With r2SCAN, we obtain for ordered GeTe0.5Se0.5 (P6_3mc) a formation energy of -0.14 eV/atom.

Calculations on InTi2N MAX phase with r2SCAN yield a mean specific surface energy of the Wulff polyhedron of 1.64 J m⁻², a dominant facet family's share of the equilibrium crystal shape (ECS) area of 43 %, a Wulff shape flatness of 1, an elongation of the Wulff polyhedron of 1.26, a sphericity Ψ of the equilibrium particle shape of 0.92 and a formation energy of a 5-nanometer particle of -1.020 eV/atom.

With r²SCAN+rVV10, we obtain for PON (I2_12_12_1) a mean atomic volume of 12.2 Å^3/atom.

Calculations on RbIn3Ta3WO12 (R-3m) with r2SCAN yield a density of 7.54 g cm⁻³, an energy above the lowest-energy combination of other phases of 85 meV per atom, a cohesive energy of 6.08 eV/atom and a total DOS at the Fermi energy of 0.17 per eV per atom.

Calculations on Al5BeMg9Cu5Te20 (I-4) with r²SCAN+rVV10 yield a density of 4.55 g cm⁻³, an energy above the lowest-energy combination of other phases of 24 meV per atom and a cohesive energy of 3.40 eV/atom.

Calculations on TiScN2 (P4/nmm) with r2SCAN yield a shear modulus G of 181 GPa and an elastic modulus (E) of 436 GPa.

Calculations on MgLiSbO4 (I-42d) with HSE06 yield a theoretical lowest direct bandgap of 4.52 eV.

Calculations on AlGaO3 (P2/c) with PBE0 yield a net magnetic moment μ of 0.00 μ_B/atom.

Calculations on Cu3Ta7O19 (P63/m) with r2SCAN yield a density of 8.61 g cm⁻³, an energy above the lowest-energy combination of other phases of 20 meV per atom and a cohesive energy of 6.86 eV/atom.

With r²SCAN+rVV10, against HSE06's band edges, we obtain for the hydrogen interstitial in Cu2SiSe3 (Cc) a position of the defect's donor level below E_CBM of 1.20 eV, an acceptor ionization energy ΔEA from the valence band edge of 0.37 eV and a distance of the deepest charge transition level from the closer band edge of 0.37 eV.

With r2SCAN, we obtain for the (3-2-12) surface of Nb6Tc7Al (R-3) a WF of 4.51 eV.

Calculations on Na2H3IO6 (R3) with r²SCAN+rVV10 yield a net magnetic moment μ of 0.00 μ_B/atom.

Calculations on InGaAsP (R3m) with r2SCAN yield a shear modulus G of 39 GPa and an elastic modulus (E) of 99 GPa.

Calculations on BaNaTeF (P4/nmm) with r2SCAN yield a theoretical band gap of 3.20 eV.

With HSE06, we obtain for SnZn2GeN4 (Pmn2_1) a theoretical lowest direct bandgap of 1.94 eV and a bandgap calculated with spin–orbit coupling (SOC) of 1.94 eV.

Calculations on Ni4ScSi (Cmmm) with r2SCAN yield a shear modulus G of 86 GPa and an elastic modulus (E) of 224 GPa.

Calculations on Ti8O15 (P-1) with r2SCAN yield a formation energy of -3.29 eV/atom. Experimentally, Ti8O15 (P-1) has a formation enthalpy of -7105 kJ/mol (298 K).

With r2SCAN, we obtain for keatite (SiO2) (P4_32_12) an optical dielectric constant calculated with r2SCAN of 2.27. When SiO2 (amorphous) is measured, the electronic permittivity is 2.13 (293 K, square of refractive index).

Calculations on the (01-11) surface of Ba5W4O15 (P-3m1) with PET-MAD, on structures that it relaxed and DFT didn't (remark: on (01−11), next to Ba and W) yield a co-adsorption energy of neighbouring H2 fragments from a machine-learning interatomic potential at its own optimised geometries of -0.98 eV.

Calculations on RuZr3Ba24O31S (P4mm) with r2SCAN yield a theoretical band gap of 0.80 eV.

With r2SCAN, we obtain for a neutral vacant iridium site in Ga12Ir13Si16 (Pm-3m) (Ir-rich regime) an E_form of -0.33 eV.

Calculations on V3Zr2KO12 (R-3c) with r2SCAN yield a net magnetic moment μ of 0.00 μ_B/atom.

Calculations on Sc2Zr3HgB8Bi (P3m1) with r2SCAN yield a formation energy of -0.86 eV/atom.

Calculations on CoMnAs (Pnma) with r2SCAN yield a formation energy of -0.29 eV/atom.

With r2SCAN, we obtain for Mo an elongation of the Wulff polyhedron of 1, a Wulff shape flatness of 1, a mean specific surface energy of the Wulff polyhedron of 3.13 J m⁻², a formation energy of a 5-nanometer particle of 0.375 eV/atom and a sphericity Ψ of the equilibrium particle shape of 0.97. When it is measured, the mean surface energy is 1.96 J/m² (at melting point).

With r2SCAN, we obtain for Zr2Pm2O7 (P2_1) (remark: 4f moments left out) a net magnetic moment μ of 0.00 μ_B/atom.

Calculations on TaBiO4 (C2/c) with G0W0 from r²SCAN (with r²SCAN's spin-orbit coupling added) yield a theoretical min. direct gap (G0W0, incl. SOC) of 4.23 eV and a theoretical offset of the smallest direct gap above the band gap in G0W0 with SOC of 0.21 eV.

With r2SCAN, we obtain for Al3AgLa (I4mm) a mean atomic volume of 21.1 Å^3/atom.

With HSE06, we obtain for NbScSr2O6 (P2_1/c) a theoretical band gap of 4.58 eV.

With r2SCAN, we obtain for Al5GaIn5ScO18 (Cm) a density of 5.22 g cm⁻³, an energy above the lowest-energy combination of other phases of 34 meV per atom and a cohesive energy of 5.54 eV/atom.

Calculations on CuP2O6 (P2/c) with HSE06 yield a theoretical lowest direct bandgap of 4.44 eV, a density of 3.19 g cm⁻³ and an energy above the lowest-energy combination of other phases of 40 meV per atom.

Calculations on Ba4SnO6 (R-3c) with HSEsol yield a mean atomic volume of 17.4 Å^3/atom.